Computed values

| Compound | Functional | Minimum distance across the interface d_min [Å] | Interface dipole [eV] |
|---|---|---|---|
| Pm-3m SrTl(110) on Fm-3m CaO(100) | r2SCAN+rVV10 | 2.62 | 1.55 |
| rhombohedral PtCoO2 (01-12)/trigonal MgO2H2 (0001) interface | r2SCAN+rVV10 | 1.85 | 1.12 |
| Pm-3m SrTiO3(100) on Fd-3m Si(100) | r2SCAN+rVV10 | 1.73 | -3.86 |
| cubic Au (111)/rhombohedral LiTaO3 (11-20) interface | r2SCAN+rVV10 | 2.29 | 0.471 |
| P63/mcm Ta5N6(10-12) on P42/mnm GeO2(101), fit 2 | r2SCAN+rVV10 | 1.99 | -1.64 |
| trigonal PtSe2 (0001)/cubic BaSe (100) interface | r2SCAN+rVV10 | 3.46 | 0.874 |
| orthorhombic FeAl3Si2 (001)/cubic MgO (100) interface | r2SCAN+rVV10 | 1.97 | 2.07 |
| rhombohedral PtCoO2 (01-12)/monoclinic HfO2 (11-1) interface | r2SCAN+rVV10 | 1.87 | 0.170 |